DFT results

W on Mo's site beside a vacancy of S in free-standing monolayer 2H-MoS2 by r2SCAN+rVV10+SOC (remark: such values missed their lab check) → acceptor level (0/-) above Ev 1.55 eV, acceptor level (0/-) below Ec 0.18 eV, (0/-1) transition level referenced to vacuum -4.58 eV
zinc-blende gallium monophosphide, Ru_Ga, total spin moment of 0 μB in the +1 charge state and 1 μB in the 0 charge state by DD-r2SCAN → donor level (+/0) above Ev 0.86 eV, donor level (+/0) below Ec 1.49 eV
Mo interstitial inside the layer of free-standing monolayer 2H-MoSe2 by dielectric-dependent range-separated hybrid r2SCAN (remark: the defect holds the carrier little better than the perfect sheet does; the same atoms are lower as another defect; such values missed their lab check) → double acceptor level (-/2-) above Ev 2.60 eV, double acceptor level (-/2-) below Ec -0.17 eV, (-1/-2) transition level referenced to vacuum -3.38 eV
diamond cubic elemental silicon (space group Fd-3m, no. 227), C_i-Sn_Si associate, lowest-energy structure taken separately for each charge by DD-r2SCAN → acceptor level (0/-) above Ev 0.97 eV, shift per unit pressure of the (0/-1) defect level measured from the valence band edge, ET − EV -7 meV/GPa, pressure coefficient of the depth of the (0/-1) charge transition level below the conduction band edge -10 meV/GPa
rutile magnesium difluoride, Sb_Mg by DD-RSH-CAM (remark: an unsure finite-size correction; the host's gap may be too wide) → transition level (4-/5-) above Ev 13.40 eV, transition level (4-/5-) below Ec 0.80 eV
beta-Ga2O3 (space group C2/m), Au on Ga's site, in its lowest form at each charge by DD-r2SCAN (remark: not checked against measurements) → double donor level (2+/+) above Ev 1.96 eV, shift per unit pressure of the (+2/+1) defect level measured from the valence band edge, ET − EV 11 meV/GPa, pressure coefficient of the depth of the (+2/+1) charge transition level below the conduction band edge 34 meV/GPa
zinc-blende GaAs (space group F-43m), Si on Ga's site next to a vacancy of As, net spin 0 μB at charge +2 and 1 μB at charge +1, in a metastable form at charge +2 by DFT (r2SCAN) (remark: one charge is never the lowest (negative U); the pair isn't bound at some charges; this method missed its lab check) → double donor level (2+/+) above Ev 0.37 eV, double donor level (2+/+) below Ec 0.59 eV
bixbyite yttrium sesquioxide, V_O, total spin moment of 1 μB in the +1 charge state and 0 μB in the 0 charge state by DD-r2SCAN → donor level (+/0) above Ev 4.95 eV, donor level (+/0) below Ec 1.86 eV
zinc-blende gallium(III) antimonide (space group F-43m, no. 216), Ti_i by DD-RSH-CAM (remark: an unsure finite-size correction; a lower state may be missing; spin-orbit coupling matters here, and is left out; less sure for a partly filled d or f shell; a charge may not be stable; this method missed its lab check) → double donor level (2+/+) above Ev 0.28 eV, double donor level (2+/+) below Ec 0.74 eV
α-SnO (space group P4/nmm), K on Sn's site by r2SCAN+rVV10 with HSE06 band edges + a hydrogenic model with r2SCAN's band mass (remark: an unsure finite-size correction; this method missed its lab check) → acceptor level (0/-) above Ev 0.11 eV, acceptor level (0/-) below Ec 0.16 eV
a vacancy of Pd in free-standing monolayer PdS2 (pentagonal) by r2SCAN+rVV10+SOC (remark: such values missed their lab check) → double acceptor level (-/2-) above Ev 2.06 eV, double acceptor level (-/2-) below Ec -0.64 eV, (-1/-2) transition level referenced to vacuum -3.69 eV
rhombohedral lithium metaniobate (space group R3c, no. 161), Cu_i by r2SCAN with HSE06 band edges + a polaron self-interaction correction (remark: a lower state may be missing; less sure for a partly filled d or f shell; the host's gap is unsure; the guest may have taken a host atom's site) → donor level (+/0) above Ev 4.46 eV, donor level (+/0) below Ec 0.58 eV
adatom of O on free-standing puckered monolayer SnS by rev-vdW-DF2 (remark: one charge is never the lowest in HSE06 (negative U); such values missed their lab check) → donor level (+/0) above Ev -0.16 eV, donor level (+/0) below Ec 1.66 eV, (+1/0) transition level referenced to vacuum -4.95 eV, acceptor level (0/-) above Ev 1.23 eV, acceptor level (0/-) below Ec 0.27 eV, (0/-1) transition level referenced to vacuum -3.56 eV
4H-SiC (space group P63mc), O on C's site, on the quasi-cubic site of C, net spin 1 μB at charge +1 and 0 μB at charge 0, in a metastable form at charge +1 by DD-r2SCAN → donor level (+/0) above Ev 2.48 eV, donor level (+/0) below Ec 1.02 eV
O interstitial in amorphous In-Ga-Zn-O (In:Ga:Zn = 1:2:1), at a site where it rests at charge 0 as a peroxide ion, with O bonded to Ga at 1.91 Å, Zn at 1.94 Å, and O bonded to Ga at 1.87 Å by DFT (r2SCAN) (remark: a learned potential made the glass; not checked against measurements, and a related check on crystals missed; one site in one model) → transition level (0/2-) above Ev 0.66 eV
β-Si3N4 (space group P63/m), Si on N's site next to a vacancy of N, on the N site with 3 Si neighbours at a mean 1.73 Å and the N site with 3 Si neighbours at a mean 1.74 Å, net spin 1 μB at charge +1 and 0 μB at charge 0, in a metastable form at charge 0 by HISS (remark: this method missed its lab check) → donor level (+/0) above Ev 2.56 eV, donor level (+/0) below Ec 4.07 eV
neighbouring pair of Se vacancies in one Se sublayer of free-standing monolayer 1T-ZrSe2 by r2SCAN+rVV10+SOC (remark: a shallow level, mostly set by the cell's size; depends on the cell's size; an unsure charge correction; such values missed their lab check) → double donor level (2+/+) above Ev 0.30 eV, double donor level (2+/+) below Ec 0.39 eV, (+2/+1) transition level referenced to vacuum -5.54 eV
wurtzite cadmium monosulfide, In_Cd by r2SCAN+rVV10 with HSE06 band edges + a hydrogenic model with r2SCAN's band mass (remark: this method missed its lab check) → donor level (+/0) above Ev 2.20 eV, donor level (+/0) below Ec 0.03 eV [experiment: CdS (P63mc): defect level below the conduction band = 33.8 meV (for In, donor, Cd site)]
wurtzite gallium mononitride, Ti_Ga, total spin moment of 0 μB in the +1 charge state and 1 μB in the 0 charge state by DFT (r2SCAN) (remark: one charge would lose its carrier to a band; this method missed its lab check) → donor level (+/0) above Ev 2.66 eV, donor level (+/0) below Ec -0.30 eV
rhombohedral lead zirconate titanate 50/50 (space group R3m, no. 160), substitutional vanadium impurity at the Zr site by hybrid DFT (HSE06) (remark: less sure for a partly filled d or f shell; a charge may not be stable; the host's gap is unsure; this method missed its lab check) → double acceptor level (-/2-) above Ev 2.99 eV, double acceptor level (-/2-) below Ec 0.94 eV
rhombohedral IGZO (space group R3m, no. 160), Pt_Zn by G₀W₀@r2SCAN + r2SCAN relaxation energies (remark: spin-orbit coupling matters here, and is left out; less sure for a partly filled d or f shell; the host's gap may be too narrow; a doubtful quasiparticle; not converged with the cell's size; not checked against measurements) → donor level (+/0) above Ev 2.42 eV
monoclinic InAl7N8 (space group Cm, no. 8), Ru_i, ordered alloy by DD-RSH-CAM (remark: a lower state may be missing; less sure for a partly filled d or f shell; this method missed its lab check) → triple donor level (3+/2+) above Ev 0.90 eV, triple donor level (3+/2+) below Ec 4.32 eV, double donor level (2+/+) above Ev 3.67 eV, double donor level (2+/+) below Ec 1.55 eV
triclinic hafnium zirconate (space group P-1, no. 2), W_Hf, ordered alloy by G₀W₀@r2SCAN + r2SCAN relaxation energies (remark: spin-orbit coupling matters here, and is left out; less sure for a partly filled d or f shell; a charge may not be stable; the carriers may be the host's own; the host's gap may be too narrow; not converged with the cell's size; not checked against measurements) → double acceptor level (-/2-) above Ev 5.40 eV
low quartz (silicon(IV) oxide), Re_Si, net magnetization 4 μB (q = -1), 3 μB (q = -2), metastable geometry for q = -2 by DFT (r2SCAN) (remark: the spin is unsure; this method missed its lab check) → double acceptor level (-/2-) above Ev 6.29 eV, double acceptor level (-/2-) below Ec 0.31 eV